DFT results

We ran r2SCAN on the (110) surface of TiWTc2 (Fm-3m) and found that its surface formation energy is 3.19 J/m2.
When YCaSi2 (Pmma, orthorhombic) is calculated with r2SCAN, the shear elastic modulus is 57 GPa and the E is 135 GPa.
When Tl2HfSeS2 (P21/m) is calculated with r²SCAN+rVV10, the magnetic moment per atom is 0.00 μ_B/atom.
When the Al3AuNb2(11-22) surface (P63/mmc, hexagonal) is calculated with r2SCAN, the surface formation energy is 2.10 J/m2.
We ran r2SCAN on AuCu3-type UGe3 and found that its magnetic moment per atom is 0.00 μ_B/atom.
We ran r²SCAN+U, without spin-orbit coupling, over all directions on NiBi2O6 (P42/mnm, tetragonal) and found that its m_e* is 0.45 m_0.
When the (110) surface of KBi2CuS4 (Cmc21) is calculated with r²SCAN+rVV10, the surface formation energy is 0.49 J/m2.
We ran r2SCAN on RuTh2 (I4/mcm, tetragonal) (nonmagnetic calculation) and found that its enthalpy of formation is -0.34 eV atom⁻¹.
When Ni13Fe3 (P4/mmm, tetragonal) is calculated with r2SCAN, the magnetic moment per atom is 1.16 μ_B/atom.
We ran PBEsol on VNi8 (I4/mmm) and found that its density is 9.14 g/cm^3, its energy relative to competing phases is -13 meV/atom and its DOS at the Fermi level is 1.28 per eV per atom.
We ran r2SCAN on the ZnLa2O4(110) surface (Pnma, orthorhombic) and found that its surface formation energy is 0.80 J/m2.
We ran r2SCAN on V_N^{×} in NbLaN2 (R-3m, rhombohedral) and found that its vacancy-induced change in total magnetic moment is 0.00 μ_B.
We ran r2SCAN on the (10-12) surface of ScBC (P63/mmc) and found that its WF is 3.60 eV.
When ordered In0.5Al0.5Sb (P-4m2, tetragonal) is calculated with HSE06, the calculated bandgap energy is 1.17 eV.
We ran r2SCAN on LaNiAg (Cmcm) and found that its cell volume per atom is 21.2 Å3/atom.
We ran r2SCAN on InSc3S (Pnma, orthorhombic) (remark: the magnetic order is undecided) and found that its maximum local moment m_max is 0.16 μ_B, its μ_0M is 0.00 T, its Fermi-level spin polarization magnitude is 0.00 % and its energy of the lowest non-ferromagnetic order relative to the ferromagnetic state is -4 meV per magnetic atom.
When Ga16La16O47Se (C2, monoclinic) is calculated with HSE06, the enthalpy of formation is -2.73 eV atom⁻¹.
When Tl2CdGeSe4 (I-42m) is calculated with r²SCAN+rVV10, the density is 7.01 g/cm^3, the energy relative to competing phases is -21 meV/atom and the atomization energy per atom is 3.14 eV atom⁻¹. Experimentally, Tl2CdGeSe4 (I-42m) has a density of 6.995 g/cm³ (tetragonal, calculated from X-ray lattice parameters).
When Sc_Ge in alpha-Ge3N4 is calculated with the study of a defect (r²SCAN, along one configuration coordinate), the full width at half maximum of the defect emission at 300 K is 0.54 eV and the Huang-Rhys factor of the defect is 11.0.
We ran r²SCAN+rVV10 on the (21-31) surface of Y2ReAl3 (R-3m) and found that its surface formation energy is 1.69 J/m2.
We ran r²SCAN+rVV10 on SnCdCu2Se2S2 (C2, monoclinic) and found that its density is 5.36 g/cm^3, its energy relative to competing phases is 18 meV/atom and its atomization energy per atom is 3.56 eV atom⁻¹.
We ran r²SCAN+rVV10 on the (10-1) surface of ZrTiTe3 (P21/m) and found that its surface formation energy is 0.33 J/m2.
When La5InTe4 (I4/m) is calculated with r²SCAN+rVV10 (remark: 87% if the elements aren't told apart), the Wulff area fraction of the main facet family is 53 %.
We ran RPBE on Ir3Se8 (R-3, rhombohedral) and found that its OH adsorption energy (RPBE) is 0.34 eV and its OOH adsorption energy (RPBE) is 3.57 eV.
We ran r2SCAN on the TaGeSi(0001) surface (P3212, trigonal) and found that its WF is 4.36 eV.
When the Al2Zn3S6(100) surface (C2, monoclinic) is calculated with r2SCAN, the surface formation energy is 0.69 J/m2.
We ran r2SCAN on the (10-17) surface of Bi3AsTe6 (R3m) and found that its surface formation energy is 0.25 J/m2.
We ran HSE06 on Mg4Mo2O9 (C2/c) and found that its calculated E_g^dir is 1.82 eV and its calculated band gap including spin-orbit coupling is 1.78 eV.
We ran r2SCAN on V_Ni^{×} in ZnNi3 (Pm-3m, cubic) and found that its vacancy-induced change in total magnetic moment is -0.34 μ_B.
When Mn2Ti3O8 (P4332) is calculated with HSE06, the calculated E_g^dir is 3.67 eV.
We ran r2SCAN on ScZr3 (Pm-3m) (no spin) and found that its enthalpy of formation is 0.06 eV atom⁻¹.
We ran r²SCAN+rVV10 on Ga4AsSe3 (I4/mmm) and found that its density is 6.23 g/cm^3, its energy relative to competing phases is 255 meV/atom, its atomization energy per atom is 3.27 eV atom⁻¹ and its DOS at the Fermi level is 0.27 per eV per atom.